Calculated properties

| Crystal | Symmetry | Case | Method | Result |
|---|---|---|---|---|
| intermetallic Co2Pt2Ni | Imm2 | biaxial ε∥ = -1.5%, (001) plane | GGA-PBEsol | distance from Ni to its farthest first-shell neighbor 3.025 Å; strain along the (001) plane normal 1.723 % |
| intermetallic MnFePt2Ni4 | Pmm2 | biaxial ε∥ = +0.8%, (001) plane | GGA-PBEsol | distance from Ni to its farthest first-shell neighbor 2.662 Å; strain along the (001) plane normal -0.932 % |
| lithium indium nickel fluoride (Li2InNiF8) | Cmmm | external pressure of 6 GPa | HSE | distance from Ni to its farthest first-shell neighbor 1.910 Å; ΔV/V -7.496 % |
| chromium nickel telluride (Cr5NiTe8) | P2/m | biaxial ε∥ = -0.5%, (001) plane | GGA-PBEsol | distance from Ni to its farthest first-shell neighbor 2.951 Å; strain along the (001) plane normal 0.498 % |
| ruthenium nickel silicide (Ru5NiSi6) | C2/m | -1% [010] uniaxial strain | r²SCAN | distance from Ni to its farthest first-shell neighbor 2.499 Å; mean transverse strain ε_trans 0.388 % |
| rammelsbergite (NiAs2) | Pnnm | +2.25% biaxial strain in the (001) plane | r²SCAN | distance from Ni to its farthest first-shell neighbor 2.397 Å; strain along the (001) plane normal -2.129 % |
| intermetallic MnCoPd2Ni2 | P2/m | -1.5% [010] uniaxial strain | GGA-PBEsol | distance from Ni to its farthest first-shell neighbor 2.885 Å; mean transverse strain ε_trans 0.479 % |
| nickel platinum telluride (NiPt3Te4) | Fmmm | - | r²SCAN | distance from Ni to its farthest first-shell neighbor 2.507 Å |
| intermetallic Mn3Fe3PdNi | Cmcm | external pressure of 1.5 GPa | GGA-PBEsol | distance from Ni to its farthest first-shell neighbor 2.432 Å; ΔV/V -0.781 % |
| La4NiO8 | Cmmm | - | r²SCAN | distance from Ni to its farthest first-shell neighbor 2.001 Å |
| Cu4Ni2SiGeO10 | Cm | +2.25% uniaxial strain along [001] | r²SCAN | distance from Ni to its farthest first-shell neighbor 2.165 Å; mean transverse strain ε_trans -0.779 % |
| scandium nickel germanide (Sc2Ni2Ge3) | Cmcm | biaxial ε∥ = -1.5%, (001) plane | r²SCAN | distance from Ni to its farthest first-shell neighbor 2.874 Å; strain along the (001) plane normal 1.030 % |
| MoW5Ir4Ni2 | Cm | +2.4% biaxial strain in the (001) plane | r²SCAN | distance from Ni to its farthest first-shell neighbor 2.820 Å; strain along the (001) plane normal -2.443 % |
| intermetallic CrNi3 | Pmmm | biaxial ε∥ = +1%, (001) plane | GGA-PBEsol | distance from Ni to its farthest first-shell neighbor 2.482 Å; strain along the (001) plane normal -0.709 % |
| intermetallic Pt7Ni5 | Pmm2 | biaxial ε∥ = +1%, (010) plane | GGA-PBEsol | distance from Ni to its farthest first-shell neighbor 2.740 Å; strain along the (010) plane normal -0.881 % |
| intermetallic Fe3Pt2Ni | C2/m | external pressure of 3 GPa | GGA-PBEsol | distance from Ni to its farthest first-shell neighbor 2.629 Å; ΔV/V -1.280 % |